WS3 (P21/m) by r2SCAN+rVV10 → crystal density 5.91 g/cc, formation energy with respect to competing phases 277 meV per atom, cohesive energy (E_coh) 4.82 eV per atom, density of states at the Fermi energy 0.15 per eV per atom
tetragonal HgZnSiTe4 (I-4, no. 82) by r2SCAN+rVV10 → crystal density 6.22 g/cc, formation energy with respect to competing phases 22 meV per atom, cohesive energy (E_coh) 2.69 eV per atom
Sn2PN3 (Cmc21) by r2SCAN → crystal density 5.64 g/cc, formation energy with respect to competing phases 244 meV per atom, cohesive energy (E_coh) 4.07 eV per atom, density of states at the Fermi energy 0.11 per eV per atom
cubic RaIn2O4 (Fd-3m, no. 227) by r2SCAN → crystal density 7.44 g/cc, formation energy with respect to competing phases 99 meV per atom, cohesive energy (E_coh) 4.53 eV per atom
CsNaPdP2 (C2/m) by r2SCAN+rVV10 → crystal density 3.49 g/cc, formation energy with respect to competing phases 67 meV per atom, cohesive energy (E_coh) 3.24 eV per atom
YAu3 (Pmmn) by r2SCAN → crystal density 14.24 g/cc, formation energy with respect to competing phases -27 meV per atom, cohesive energy (E_coh) 4.36 eV per atom, density of states at the Fermi energy 0.32 per eV per atom
hexagonal Ba2(NO3)(OH)3 (P-62m, no. 189) by r2SCAN+rVV10 → crystal density 4.14 g/cc, formation energy with respect to competing phases -10 meV per atom, cohesive energy (E_coh) 4.49 eV per atom
trigonal Li6Mg3N4 (P3m1, no. 156) by r2SCAN → crystal density 2.12 g/cc, formation energy with respect to competing phases 25 meV per atom, cohesive energy (E_coh) 3.25 eV per atom
monoclinic InGaSe3 (Cc, no. 9) by r2SCAN → crystal density 5.03 g/cc, formation energy with respect to competing phases 14 meV per atom, cohesive energy (E_coh) 3.26 eV per atom
orthorhombic LiVPO4 (Pnma, no. 62) by r2SCAN+U → crystal density 3.48 g/cc, formation energy with respect to competing phases 12 meV per atom
tetragonal YbIn2Te3 (I4/mmm, no. 139) by r2SCAN → crystal density 6.95 g/cc, formation energy with respect to competing phases 68 meV per atom, cohesive energy (E_coh) 3.13 eV per atom, density of states at the Fermi energy 0.95 per eV per atom
W2Te3O15 (P2/c) by r2SCAN → crystal density 6.86 g/cc, formation energy with respect to competing phases 13 meV per atom, cohesive energy (E_coh) 4.74 eV per atom
trigonal Tc (P-3m1, no. 164) by LDA → crystal density 11.77 g/cc, density of states at the Fermi energy 1.05 per eV per atom; vs expt.: Tc (hex, P63/mmc): density = 11.5 g/cm³
tetragonal Y2MgPd2 (P4/mbm, no. 127) by PBE → crystal density 6.11 g/cc, formation energy with respect to competing phases 5 meV per atom, cohesive energy (E_coh) 4.23 eV per atom, density of states at the Fermi energy 0.75 per eV per atom
tetragonal Li7F (P4/nmm, no. 129) by r2SCAN+rVV10 → crystal density 0.82 g/cc, cohesive energy (E_coh) 2.28 eV per atom, density of states at the Fermi energy 0.348 per eV per atom
LaTh2NiSi (Amm2) by r2SCAN → crystal density 8.57 g/cc, formation energy with respect to competing phases 75 meV per atom, cohesive energy (E_coh) 5.47 eV per atom, density of states at the Fermi energy 0.84 per eV per atom
monoclinic V2O5 (C2, no. 5) by r2SCAN+rVV10 → crystal density 3.76 g/cc, formation energy with respect to competing phases 51 meV per atom, cohesive energy (E_coh) 5.90 eV per atom; vs expt.: V2O5 (orthorhombic, Pmmn): cohesive energy = 3802 kJ/mol (atomization energy at 0 K); V2O5 (rhombic, Pmmn): density = 3.357 g/cm³ (291 K)
tetragonal LiBTe2 (I-42d, no. 122) by r2SCAN+rVV10 → crystal density 4.89 g/cc, formation energy with respect to competing phases 176 meV per atom, cohesive energy (E_coh) 3.50 eV per atom
1T-PdSe2 (P-3m1, no. 164) by r2SCAN+rVV10 → crystal density 7.36 g/cc, formation energy with respect to competing phases -43 meV per atom, cohesive energy (E_coh) 3.61 eV per atom, density of states at the Fermi energy 0.39 per eV per atom; vs expt.: PdSe2 (distorted pyrite-type orthorhombic, Pbca): density = 6.77 g/cm³
Si-wadeite (K2Si4O9) by r2SCAN → crystal density 3.08 g/cc, formation energy with respect to competing phases -6 meV per atom, cohesive energy (E_coh) 5.90 eV per atom; vs expt.: K2Si4O9 (phase not stated): density = 2.335 g/cm³
phenacite-type Li2WO4 by r2SCAN → crystal density 4.60 g/cc, formation energy with respect to competing phases -33 meV per atom, cohesive energy (E_coh) 5.63 eV per atom
rhombohedral K2TiH6 (R32, no. 155) by r2SCAN → crystal density 1.29 g/cc, cohesive energy (E_coh) 2.41 eV per atom
hexagonal Hf3Ir3GeSi2 (P-62m, no. 189) by r2SCAN → crystal density 14.37 g/cc, formation energy with respect to competing phases 34 meV per atom, cohesive energy (E_coh) 7.00 eV per atom, density of states at the Fermi energy 0.42 per eV per atom
Sr2Cu2Br (P-6m2) by r2SCAN → crystal density 4.66 g/cc, formation energy with respect to competing phases -14 meV per atom, cohesive energy (E_coh) 3.33 eV per atom, density of states at the Fermi energy 0.44 per eV per atom